Within PET-MAD-S 1.6 (machine-learned potential), the tetragonal CdSn3Se4(110) surface [P4/mmm, #123] (thickness t = 8.8 Å) is found to have a surface energy of 0.28 J m-2.
Within DFT (LDA), the monoclinic Cu5Ge(100) surface [C2/m, #12] (thickness t = 11.4 Å) is found to have a mean density of states in a window of roughly ±0.2 eV centred on E_F of 0.311 states/eV per atom.
A Sb-on-Zn substitution in chalcopyrite-type ZnSiP2 (site fraction 1/10) was studied in DFT-HSE06 (remark: doubtful), where its total magnetic moment per cell equals 0.000 μB and its max. atomic spin moment m_s equals 0.000 μB.
Within r2SCAN+SOC, the (10-11) surface of SrO [P63/mmc] (14.9 Å film) is found to have an electron affinity (EA) of 2.37 eV. Measurements on SrO (Fm-3m) find an electron affinity of 1 eV.
Within HISS, a (110) film of Cs2LiFeCl6 (roughly 14 Å in thickness, outermost Cl sites occupied by Br) is found to have a calculated energy band gap of 1.96 eV.
Within MS-B86bl, an Au-on-Pd substitution (next to 2 In and 10 Pd) in rhombohedral Pd5In [R32, #155] (site fraction 1/20) (remark: doubtful: it includes the strain energy of another functional's geometry) is found to have a ΔE_sub of -0.07 eV.
Within TASK, a Zn-on-Ni substitution (12-fold site) in tetragonal Ni7As2Te [I4/mmm, #139] (14.3% Zn doping) is found to have a mean density of states in a window of roughly ±0.4 eV centred on E_F of 0.656 states/eV per atom.
Within DFT-HSE06, hexagonal Zr4AlC2Sb [P-6m2, #187] (remark: doubtful: it includes the strain energy of another functional's geometry) is found to have a formation energy from the elements of -0.87 eV atom⁻¹.